Calculated properties

SrYMgTaO6 in P2_1, monoclinic / DFT-r2SCAN / strength of the strongest infrared line 844 km/mol per formula unit / strength per volume of all the infrared lines 73.51 km/mol per Å³ / share of the strongest infrared line in the strength of all 9 % / highest vibration at Γ, without the longitudinal shift 784 cm⁻¹